DFT results

Cu2Rh(0001) surface [P-3m1, No. 164], terminated by Cu over Rh | r²SCAN | out-of-plane displacement of outer copper atoms (positive away from the slab centre): -0.02 angstrom
Li4SeO5 [C2/c], (001) surface, ending in Li over O and Li | r²SCAN | out-of-plane displacement of outer lithium atoms (positive away from the slab centre): -0.21 angstrom